Computed values

scalar-relativistic Hartree-Fock run on isolated neutral Se–Ru diatomic system, lowest state identified, atoms colliding head-on, vs. initial relative kinetic energy (remark: not checked against measurements) finished: minimum internuclear distance at a collision energy of 1 eV = 1.911 angstrom, minimum internuclear distance at a collision energy of 3 eV = 1.812 angstrom, minimum internuclear distance at a collision energy of 10 eV = 1.615 angstrom, minimum internuclear distance at a collision energy of 30 eV = 1.389 angstrom, minimum internuclear distance at a collision energy of 100 eV = 1.124 angstrom, minimum internuclear distance at a collision energy of 300 eV = 0.882 angstrom
r2SCAN-D4//ωB97X-D3(BJ) run on the gas-phase dissociation Ga(NHMe)3 → Ga(NHMe)2 + NHMe (remark: not checked against measurements) finished: dissociation energy at 0 K = 3.18 eV
HSE06 on r2SCAN geometries run on indium zinc oxide (amorphous, 1 In per 3 Zn), Zn atom (neighbours O at 2.00, 2.05, 2.05 and 2.06 Å; nearest metal Zn at 2.59 Å; 2.32 Å from the defect) at an O vacancy (charge +1; the missing O was bonded to 2 In and 2 Zn; nearest metals Zn at 1.8 Å, Zn at 2.3 Å, In at 2.4 Å, In at 2.6 Å and Zn at 2.8 Å) (remark: a learned potential made the glass; it may ionize in a larger cell; this form is never the stable one in HSE06) finished: s-orbital spin population in the atom's PAW sphere = 0.023 electrons, p component of the local spin magnetization in the PAW sphere = 0.021 electrons, atomic d spin population ρd within the PAW radius = 0.015 electrons
transition-state theory on ωB97M-V//r2SCAN+rVV10 run on hydroxylated (101) surface of α-cristobalite SiO2, 4.9 OH nm⁻², all single silanols, reaction Ge-O-H* + HfCl4 → Ge-O-HfCl3* + HCl (next cycle's ligand exchange; following O-H* + GeCl4 → O-GeCl3* + HCl and then O-GeCl3* + H2O → O-GeCl2(OH)* + HCl and then O-GeCl2(OH)* + H2O → O-GeCl(OH)2* + HCl and then O-GeCl(OH)2* + H2O → O-Ge(OH)3* + HCl; the grafted Ge is bonded to one O of the surface), surface supercell of 1.63 nm² (remark: r2SCAN+rVV10 missed its lab check on barriers; the products lie above the transition state) finished: log10(k/s⁻¹) from the adsorbed state at 100 °C = 1.3, log10(k/s⁻¹) from the adsorbed state at 200 °C = 3.8, log10(k/s⁻¹) from the adsorbed state at 300 °C = 5.4, log10(k/s⁻¹) from the adsorbed state at 400 °C = 6.6
r2SCAN run on indium gallium oxide (amorphous, 1 In per 1 Ga), O atom (bonded to 2 In and 2 Ga; 2.74 Å from the defect) at interstitial H (charge -1; as H on metal; nearest metals In at 1.9 Å, In at 2.3 Å, In at 2.7 Å, In at 3.2 Å and Ga at 3.4 Å) (remark: not checked against measurements; a learned potential made the glass; usually not the lowest form at this charge; without the cell's charged background, about 0.2 eV higher per unit of positive charge; with the core hole its sign may differ) finished: initial-state oxygen 1s core-electron binding energy minus its mean value in the film without defects = 0.04 eV, O 1s binding energy shift in the initial-state approximation, relative to the same atom without the defect = -0.10 eV
LAK on r2SCAN geometries run on a-InGaZnO4 at a low density of 5.24 g/cm³, In atom (with a share of the trapped electrons; neighbours O at 2.13, 2.14, 2.21 and 2.24 Å; nearest metal In at 2.81 Å; 1.72 Å from the defect) at an O vacancy (charge 0; the missing O was bonded to 2 In and 1 Ga; nearest metals In at 1.7 Å, In at 1.8 Å, Ga at 2.2 Å, Ga at 2.9 Å and In at 3.4 Å) (remark: such values missed their lab check, which had only other elements; a learned potential made the glass) finished: C_Q (e²qQ/h) of ¹¹⁵In = -173 MHz, electric field gradient asymmetry parameter = 0.75
r2SCAN-D4//ωB97X-D3(BJ) run on gaseous AlMeI2, name: diiodo(methyl)aluminium finished: adiabatic ionisation energy = 8.95 eV
PBE0-D4//rev-vdW-DF2 run on solid Cu4(C3H5O2)3(O2CCF3) (C3H5O2 has SMILES CCC(=O)[O-]), molecular solid with P-1 symmetry, 2-formula-unit primitive cell, idealized ordered version of a disordered crystal (remark: the same calculation in rev-vdW-DF2 missed its lab check on differences between like compounds) finished: magnitude of the static lattice energy (vibrations neglected) = 183.0 kJ/mol, Δ_subH at 298 K (approximated by static Δ_subE − 2RT) = 178.1 kJ/mol, ΔE_disp (D4 part of the static sublimation energy) = 183.0 kJ/mol
HSE06 run on diamond cubic Si in Fd-3m, (Pt_Si + Zn_Si) complex, net spin moment: 0 μB for charge 0, 1 μB for charge -1 (remark: such energies were too low in their lab check) finished: Eem for electron capture at q = 0 (vertical, if radiative) = 0.07 eV, E_abs for electron photoemission to the conduction band from q = -1 (vertical) = 0.36 eV, classical (Franck-Condon) emission energy for radiative hole capture at charge -1 = 0.78 eV, vertical hole photoionization energy of the defect in charge state 0 = 1.07 eV
transition-state theory on r2SCAN+rVV10 (no better than guessing on published processes) run on bare TiN(100) against amorphous SiO2 terminated by 4.1 OH per nm², initial uptake of RuO4 after the inhibitor pivalic acid (100 Pa; a full layer wherever it stays), 10 Pa precursor partial pressure (remark: this method missed its lab check on sticking probabilities; first steps on ideal surfaces, not a film's selectivity; one patch of a glass that a learned potential made; the slab has a lower form; this approach missed its lab check on selectivity; uptake on TiN(100) is rough) finished: decimal log of the ratio of uptake rates on TiN(100) and on SiO2 at 250 °C = 5.7
PBEsol on HSE06 geometries run on tetragonal SrTiO3 in I4/mcm, Cu on Ti's site, charge -1, spin 1, about C1 symmetry, nucleus: Cu with 6 O at 1.97 to 2.00 Å, part of the defect and with the most spin (remark: transition-metal guests' couplings missed their lab check; much of the isotropic part may be the PAW potential's error; some of the distortion may be the host's own; the orbital term is left out, and may be large) finished: ⁶³Cu isotropic hyperfine constant = -173 MHz
DD-PBE0 on HSE06 geometries run on wurtzite AlN, (O_N + V_Al) complex, charge -1, spin 1/2, about C1 symmetry, nucleus: Al with 4 N at 1.86 to 1.89 Å, 1.86 Å from the atom with the most spin (remark: the isotropic part lacks core polarization) finished: isotropic ²⁷Al HFCC = -29.2 MHz, b(²⁷Al) = (A∥ − A_iso)/2 = 1.42 MHz
ωB97M-V//ωB97X-D3(BJ) run on gaseous Si(O)HBr, name: bromohydridooxosilicon finished: silicon 3p content of the orbital containing the added electron in the relaxed negative ion = 35 %, oxygen 2p content of the orbital containing the added electron in the relaxed negative ion = 20 %, silicon 3s content of the orbital containing the added electron in the relaxed negative ion = 19 %, bromine 4p content of the orbital containing the added electron in the relaxed negative ion = 10 %, hydrogen 1s content of the orbital containing the added electron in the relaxed negative ion = 8 %, fraction of the relaxed anion's excess-electron orbital outside the occupied free-atom shells = 7 %
rev-vdW-DF2 run on adsorbed CH3C(CH2)OH on Ru(10-15) (remark: this method missed its lab check on binding energies) finished: adsorption Gibbs free energy ΔG_ads(T, p) at T = 200 °C and p = 10 Pa, harmonic approximation = -0.62 eV, adsorption Gibbs free energy ΔG_ads(T, p) at T = 300 °C and p = 10 Pa, harmonic approximation = -0.35 eV, adsorption Gibbs free energy ΔG_ads(T, p) at T = 400 °C and p = 10 Pa, harmonic approximation = -0.08 eV
PBE0-D3(BJ)//ωB97X-D3(BJ) run on ionizing collision of an electron with a free AuBr3 molecule producing AuBr2 + Br⁺ + 2e (remark: not checked against measurements; includes a large, rough spin-orbit shift) finished: thermochemical reaction threshold ΔE(0 K) = 12.64 eV
r2SCAN-D4//ωB97X-D3(BJ) run on gaseous Ti(OtBu)2⁻, doublet, anion of: bis(tert-butoxo)titanium finished: Eel(quartet) − Eel(doublet) = 0.32 eV
r2SCAN run on interstitial H2O (molecular or as 2 OH) in a-In-Ga-Zn-O with In:Ga:Zn = 5:1:3 (remark: a learned potential made the glass; not checked against measurements, and a related check on crystals missed) finished: standard deviation over sites beside voids of the energy as two hydroxyls less that as the whole molecule = 0.45 eV
ωB97X-D3(BJ) run on gas-phase ligand exchange SiH(N(CH3)2)3 + Al(CH3)3 → Si(CH3)(N(CH3)2)3 + AlH(CH3)2 finished: ΔSr(T = 298 K, P = 1 bar) = -3.3 J/(mol K), zero-point vibrational energy contribution to the heat of reaction = -1.0 kJ/mol
PBEsol run on AlNi in Pm-3m, randomly located hydrogen interstitial defects (H_i), 11.8 for every 100 atomic sites of the perfect crystal finished: density = 5.90 g/cc, relative volume difference from the pristine crystal with the same number of sites (uncertain by 0.5 percentage points or more) = 3.7 %
r2SCAN+rVV10 run on hydrogenated amorphous silicon carbonitride (a-SiCN:H, 39 at.% H, Si36N22C28H54 cell), reaction Si-C + H2 → Si-H + H-C of one molecule with one Si-C bond, one scissile bond (1.89 Å) chosen for a low-lying product state, attacked Si centre bound to 1 H, 1 N and 2 C, leaving-group C bound to 1 H and 3 Si at 90°, 110° and 146° to the scissile bond (remark: the glass is a bond-switching model) finished: ΔZPE of the pre-reaction complex (vs. free molecule + bare glass) = 0.02 eV, zero-point energy correction to the transition-state energy relative to the free gas and the empty glass = 0.10 eV, zero-point vibrational energy correction to the reaction energy (isolated molecule and bare glass as reactants) = 0.25 eV
ωB97M-V//PBE0-D3(BJ) run on the gas-phase reaction Al(CH3CH(CH2)CH3)Cl2 → AlHCl2 + CH3C(CH2)CH3 (remark: this method missed its lab check) finished: 298 K enthalpy of reaction = 114.5 kJ/mol
HSE06-D3(BJ) on r2SCAN+rVV10 geometries run on single HF molecule on freestanding graphene with a pore formed by removing one six-carbon ring and substituting O for the 6 edge atoms (remark: r2SCAN+rVV10 missed its lab check on the few such cases measured) finished: E_ads (physisorption, negative = bound) = -0.248 eV
r2SCAN+rVV10//rev-vdW-DF2 run on loss of one Cl atom from adsorbed SiCl2 to the Ir(111) surface, leaving SiCl* and Cl* (remark: not checked against measurements) finished: reaction energy for separately adsorbed reactants and products = -0.38 eV
ωB97X-D3(BJ) run on gaseous ZnMe(OPh), name: methyl(phenoxo)zinc finished: net Hirshfeld charge on the Zn atom = 0.57 e, q_Hirshfeld(CH₃) = -0.18 e, Hirshfeld charge on the phenoxo ligand = -0.39 e